Simulation summary

[DFT-r2SCAN] yttrium gallium molybdenum oxide YGaMoO6 (No. 7): formation energy from the elements = -2.52 eV per atom